Simulation summary

We ran PBEsol on SnHg2ZnTe4 (space group R3m) and found that its formation energy per atom is -0.16 eV/atom.
When Ca2ScNbO6 (space group P4/mmm) is calculated with PET-OMat-S (machine-learned potential) (remark: without LO-TO splitting), the highest phonon wavenumber at q = 0 (without LO–TO splitting) is 778 cm^-1.
We ran LDA+U on CsK2MnSe4 (space group I-42m) and found that its magnetic moment is 0.25 μB/atom.
We ran HSE06 on ordered Ca2Sn0.5Ge0.5Se3 (space group C2/m) and found that its theoretical density is 4.401 g/cm3, its average nearest-neighbor distance ⟨dNN⟩ is 2.922 Å, its cell parameter a is 7.238 Å, its length of lattice vector b is 12.60 Å, its c-axis lattice parameter is 7.234 Å and its conventional unit-cell parameter β is 109.2 deg.
We ran DD-PBE0 on Cd3AsCl3 (space group Pm) and found that its calculated E_gap is 2.29 eV.
We ran MACE-MPA-0 (machine-learned potential) on TiNi5Cu10 (space group Cmmm) (remark: without LO-TO splitting) and found that its highest phonon wavenumber at q = 0 (without LO–TO splitting) is 260 cm^-1.
We ran SevenNet-0 (machine-learned potential) on NbIrCo2 (space group Amm2) (+2% [010] uniaxial strain) and found that its E(ε) − E(0) is 2.510 meV per atom and its longitudinal stress in uniaxial tension (+) or compression (−) is 3.006 GPa.
We ran MVS on Mn2CuGa (space group F-43m) and found that its magnetic moment is 0.07 μB/atom.
When MnCu2 (space group Immm) is calculated with PBEsol, the formation energy per atom is 0.14 eV/atom.
When Zr8Co3Cu (space group C222) (under biaxial strain of -1% in the (010) plane) is calculated with PBEsol, the D(E) averaged from about 0.4 eV below to about 0.4 eV above EF is 1.202 states/eV per atom, the E(ε) − E(0) is 1.176 meV per atom and the mean in-plane stress σ∥ (positive = tensile) is -1.070 GPa.
We ran r2SCAN on Hf2Nb3CrN6 (space group P3m1) (remark: doubtful) and found that its formation energy per atom is -1.30 eV/atom.
We ran r2SCAN on Ti3CoS6 (space group R3) (R3 ordering, 55% unlike pairs) and found that its formation energy per atom is -1.34 eV/atom.